According to HSE06 ΔSCF on r²SCAN geometries, a Se-on-Zn antisite defect (Se_Zn) in zinc blende ZnSe (charge 0, atom: Se with 3 Se at 2.56 Å, part of the defect) (remark: such values missed their lab check, which had only other elements) has a core-level Se 3d binding-energy shift (relative to the perfect crystal) of 0.82 eV.

According to HSE06 ΔSCF on r²SCAN geometries, a C-on-P substitution neighboring a Se-on-P substitution (C_P–Se_P) in zinc blende indium(III) phosphide (charge 0, atom: Se with 4 In at 2.71 to 2.80 Å, part of the defect) (remark: such values missed their lab check, which had only other elements; one k-point can split like atoms by about 0.3 eV) has a core-level Se 3d binding-energy shift (relative to Se on P's site at charge +1) of -0.33 eV.